First-principles data

## Na$_{2}$LiSc$_{3}$Se$_{6}$ (C2/m, #12)
r²SCAN results
nearest-neighbour bond length d(Sc–Se): 2.71 Å
nearest-neighbour bond length d(Li–Se): 2.89 Å
nearest-neighbour bond length d(Na–Se): 2.93 Å

## Ta$_{3}$Fe$_{3}$N (Fd-3m, #227)
r²SCAN results
nearest-neighbour bond length d(Ta–N): 2.15 Å
smallest iron–iron separation d$_{min}$: 2.45 Å